LaPdP [P63/mmc], Pt_Pd defect, 1/8 substitution / r²SCAN-L (remark: doubtful) / DOS near E_F (about ±0.4 eV) 0.347 states/eV per atom